B2GP-PLYP-D3(BJ)//ωB97X-D3(BJ) predicts that the gas-phase dissociative electron attachment e⁻ + Si(nBu)F2 → Si(nBu)F⁻ + F (remark: not checked against measurements) has a 0 K thermochemical threshold energy of 4.80 eV. B2GP-PLYP-D3(BJ)//ωB97X-D3(BJ) gives the gas-phase dissociative ionization e⁻ + GeH2(SMe2) → GeH2⁺ (as loosely held pieces) + Me2S + 2 e⁻ (remark: not checked against measurements) a 0 K thermochemical threshold energy of 9.77 eV. PBE0-D3(BJ)//ωB97X-D3(BJ) gives the gas-phase dissociative ionization e⁻ + InCl2(StBu) → InCl(StBu)⁺ + Cl + 2 e⁻ (remark: not checked against measurements) a 0 K thermochemical threshold energy of 10.79 eV. ωB97M-V//ωB97X-D3(BJ) gives the electron-impact fragmentation of ReO2(OH) gas into the positive ion ReO2⁺ and the negative ion OH⁻ (remark: not checked against measurements; a ground state's spin is unsure) a 0 K thermochemical threshold energy of 12.88 eV. PBE0-D3(BJ)//ωB97X-D3(BJ) predicts that the gas-phase DEA reaction SFBr + e⁻ → SBr⁻ + F (remark: not checked against measurements) has a 0 K thermochemical threshold energy of 0.95 eV. r²SCAN-D4//ωB97X-D3(BJ) predicts that dissociative electron attachment to gas-phase AlFBr yielding Br⁻ and AlF (remark: not checked against measurements) has a 0 K thermochemical threshold energy of -0.74 eV. ωB97M-V//ωB97X-D3(BJ) predicts that dissociative electron attachment to gas-phase SnF2(OH) yielding F⁻ and SnF(OH) (remark: not checked against measurements) has a 0 K thermochemical threshold energy of -0.65 eV. PBE0-D3(BJ)//ωB97X-D3(BJ) gives the gas-phase dissociative ionization e⁻ + Ir(Me-amd)(cod) → Ir(cod) + Me-amd⁺ (rearranged) + 2 e⁻ (Me-amd: N,N'-dimethylacetamidinato, cod: 1,5-cyclooctadiene) (remark: not checked against measurements) a 0 K thermochemical threshold energy of 12.92 eV. PBE0-D3(BJ)//ωB97X-D3(BJ) predicts that the gas-phase ion-pair formation e⁻ + Al(nBu)Cl2 → AlCl2⁻ + nBu⁺ (rearranged) + e⁻ (remark: not checked against measurements) has a 0 K thermochemical threshold energy of 8.11 eV. ωB97M-V//ωB97X-D3(BJ) gives the gas-phase dissociative ionization e⁻ + NsBu2 → CH3CHNCH(CH3)CH2CH3 + C2H5⁺ + 2 e⁻ (parent molecule: di-sec-butylaminyl radical) (remark: not checked against measurements) a 0 K thermochemical threshold energy of 8.76 eV. PBE0-D3(BJ)//ωB97X-D3(BJ) predicts that the gas-phase dissociative electron attachment e⁻ + SiH3(CH2SiMe3) → SiH3⁻ + CH2SiMe3 (remark: not checked against measurements) has a 0 K thermochemical threshold energy of 2.31 eV. r²SCAN-D4//ωB97X-D3(BJ) gives electron-impact ion-pair formation from gas-phase Rh(O2CH) giving Rh⁺ + O2CH⁻ (remark: not checked against measurements; an atom's spin-orbit lowering may be too small) a 0 K thermochemical threshold energy of 7.99 eV.